Calculated properties

Formula; Space group; System; Method; Remark; Result
HfPd7; Fm-3m; at 4.5 GPa; r²SCAN; -; "lattice constant a 7.839 Å; density 12.73 g/cm³; mean distance to the nearest neighbour 2.772 Å; shortest distance from Hf to its first shell of neighbours 2.772 Å; longest distance from Hf to its first shell of neighbours 2.772 Å; change in volume -2.208 %"
MgCdZnHgTe₄; Pmm2; ε_[010] = -1%, uniaxial; r²SCAN; -; "lattice constant a 4.529 Å; lattice constant b 4.497 Å; lattice constant c 12.99 Å; density 5.732 g/cm³; mean distance to the nearest neighbour 2.759 Å; shortest distance from Te to its first shell of neighbours 2.680 Å"
HoSCl; Pmmn; -; rev-vdW-DF2; -; "lattice constant a 4.015 Å; lattice constant b 5.327 Å; lattice constant c 7.340 Å; density 4.917 g/cm³; mean distance to the nearest neighbour 2.671 Å; shortest distance from S to its first shell of neighbours 2.705 Å"
Ir₂Pt₂Ni₃Al₇; P4/mmm; -; r²SCAN; -; "lattice constant a 2.902 Å; lattice constant c 21.62 Å; density 10.39 g/cm³; mean distance to the nearest neighbour 2.549 Å"
Sr₂RuFeO₆; C2/m; ε_[100] = +1%, uniaxial; HSE06; doubtful: a label or description may not fit the structure that was computed; lattice constant a 9.572 Å
LiLu2FeO6; R-3; spins parallel; PBEsol; -; "lattice constant a 5.331 Å; lattice constant c 12.25 Å; density 8.404 g/cm³; mean distance to the nearest neighbour 1.918 Å"
ScBiS3; P21/m; -; r²SCAN; -; "lattice constant a 6.395 Å; lattice constant b 3.841 Å; lattice constant c 11.02 Å; density 4.480 g/cm³; mean distance to the nearest neighbour 2.584 Å"
TaNbCo₄; P6₃mc; -; r²SCAN; -; "lattice constant a 4.784 Å; lattice constant c 7.862 Å; density 10.86 g/cm³; mean distance to the nearest neighbour 2.507 Å"